the transition state of the gas-phase protolysis NiCp2 + HCl → NiCpCl + CpH, triplet path by ωB97X-D3(BJ) → imaginary frequency magnitude 234 1/cm, Hirshfeld group charge Q of the atoms originating from the first reactant 0.01 e, sum of atomic spin populations over the first reactant 1.94
SiH₄ + H → SiH₃ + H₂ abstraction transition state in the gas phase, on the doublet surface by ωB97X-D3(BJ) → imaginary frequency magnitude 1078 1/cm, Hirshfeld group charge Q of the atoms originating from the first reactant 0.02 e, sum of atomic spin populations over the first reactant 0.37